formula; symmetry; case; functional; computed band gap [eV]
InSc3Al2N6; Cm; on the lattice of InGa3Al2N6; LDA; 3.0